Calculations on Cs2CrBr6 (Fm-3m) (+3% uniaxial strain along [110]) with optB88-vdW yield a magnetization M of 0.26 Bohr magnetons per atom.
With r2SCAN, we obtain for ZrCo5 (F-43m) (-3.6% uniaxial strain along [111], other dimensions held) a magnetization M of 1.23 Bohr magnetons per atom.